Simulation summary

La₂Mg₄IrCu [Amm2]
functional: r2SCAN
nearest neighbours (Mg–Ir): 2.77 Å
nearest neighbours (Mg–Cu): 2.82 Å
nearest neighbours (La–Ir): 2.91 Å
nearest neighbours (La–Cu): 2.96 Å

Zn₄GaAl₄ [I4/mmm]
functional: r2SCAN
nearest neighbours (Zn–Zn): 2.71 Å
nearest neighbours (Al–Al): 2.76 Å
nearest neighbours (Ga–Al): 2.81 Å

LiBi₂MnO₆ [R3]
functional: r²SCAN+U
nearest neighbours (Mn–O): 1.88 Å
nearest neighbours (Li–O): 2.01 Å
nearest neighbours (Bi–O): 2.24 Å

Mg₂Pd₅ZnB₂ [P4/mbm]
functional: r2SCAN
nearest neighbours (Pd–B): 2.19 Å
nearest neighbours (Mg–B): 2.62 Å
nearest neighbours (Pd–Zn): 2.62 Å

Ba₂AuZn₆Al [C2/m]
functional: r2SCAN
nearest neighbours (Au–Zn): 2.54 Å
nearest neighbours (Zn–Zn): 2.55 Å
nearest neighbours (Zn–Al): 2.58 Å
nearest neighbours (Ba–Zn): 3.48 Å

CuNiAsS₂ [Cmc2₁]
functional: r2SCAN
nearest neighbours (Cu–S): 2.22 Å
nearest neighbours (Ni–S): 2.26 Å
nearest neighbours (As–S): 2.28 Å

KLiBaF₄ [Cmcm]
functional: r2SCAN
nearest neighbours (Li–F): 1.95 Å
nearest neighbours (Ba–F): 2.64 Å
nearest neighbours (K–F): 2.73 Å

Cs₂MgBr₄ [I4/mmm]
functional: r²SCAN+rVV10
nearest neighbours (Mg–Br): 2.67 Å
nearest neighbours (Cs–Br): 3.59 Å